| compound | case | method | remark | result |
|---|---|---|---|---|
| a free-standing (100) film of 2 cation layers cut from non-polar orthorhombic (Pbcn) HfO2 | indexed on a 4.9 × 5.7 × 5.2 Å cell, bare | one-shot HSE06 on r2SCAN+rVV10 orbitals and geometries | not checked against measurements; the film left that phase as it relaxed, and what it became depends on the search; the k-mesh can miss a band edge | average ionization potential of the two surfaces 7.36 eV; mean electron affinity of the two faces 1.78 eV; calculated E_gap (counting any surface states) 5.6 eV |
| a free-standing (011) film of 8 cation layers cut from polar orthorhombic (Pca21) ZrO2 | polar axis c, with 3 × (O replaced by NH) on each face per 38 Å² cell | one-shot HSE06 on r2SCAN+rVV10 orbitals and geometries | not checked against measurements; it may have no barrier to the lower form; sensitive to the arrangement of H; only metastable; the k-mesh can miss a band edge | ionization potential E_vac − E_VBM at the positively polarized surface 4.77 eV; ionization potential (IP) of the negative polar face 5.79 eV; Eea (positively polarised face) 0.72 eV; P− surface electron affinity 1.74 eV; calculated E_gap (counting any surface states) 4.0 eV |
| free-standing (100) slab of polar orthorhombic (Pca21) Hf0.5Zr0.5O2 with 8 cation layers | polar c axis, alternating Hf/Zr planes, 2 × (O → 2 F) per 26 Å² surface cell on each side | one-shot HSE06 on r2SCAN+rVV10 orbitals and geometries | this method missed its lab check; the k-mesh can miss a band edge | depth of the bulk valence band maximum below the vacuum level of the positive polar face 10.06 eV; bulk-based ionization potential (IP) of the negative polar face 10.25 eV |